First-principles data

At the r²SCAN+rVV10 level, amorphous Ta67Si33 oxide (remark: a learned potential made the glass; this method failed its lab check; its conductivities tend to be low) shows a Allen-Feldman thermal conductivity at 300 K of 0.601 W/(m K) and a thermal diffusivity at 300 K of 0.303 mm²/s.
At the r²SCAN+rVV10 level, amorphous Zr₀.₅₅Si₀.₃₆Ta₀.₀₉O₂.₀₄ (remark: a learned potential made the glass; this method failed its lab check; its conductivities tend to be low) shows a Allen-Feldman thermal conductivity at 300 K of 0.788 W/(m K) and a thermal diffusivity at 300 K of 0.363 mm²/s.